Simulation summary

Task: estimate the optB86b-vdW on r2SCAN geometries result for dissolved Sb in NiSi2 [Fm-3m] (rich limits set by the pure elements or spontaneous vacancies, ignoring other compounds) (remark: the same calculation in r2SCAN missed its lab check; this route is in doubt).
Answer: Ni-rich equilibrium activation enthalpy of diffusion via V_Si, with its most stable site as the zero of energy 0.73 eV and equilibrium Ea for Si-vacancy-assisted diffusion from the ground-state site, Si-rich 1.22 eV

Q: What does optB86b-vdW on r2SCAN geometries give for dissolved Mg in MoSi2 [I4/mmm] (rich limits set by the pure elements or spontaneous vacancies, ignoring other compounds) (remark: the same calculation in r2SCAN missed its lab check; may not be converged with the cell's size; this route is in doubt)?
A: The Mo-rich equilibrium activation enthalpy of diffusion via V_Si, with its most stable site as the zero of energy is 2.43 eV and the equilibrium Ea for Si-vacancy-assisted diffusion from the ground-state site, Si-rich is 3.12 eV.